{"formula": "monoclinic MoPtS3Se", "sg": "Pm, no. 6", "xc": "SevenNet-l3i5 (machine-learned potential)", "remark": "doubtful: it includes the strain energy of another functional's geometry", "formation enthalpy [eV per atom]": -0.41}
{"formula": "cubic Mn3Ge", "sg": "Pm-3m, no. 221", "xc": "WC", "remark": "doubtful: it includes the strain energy of another functional's geometry", "formation enthalpy [eV per atom]": -0.04}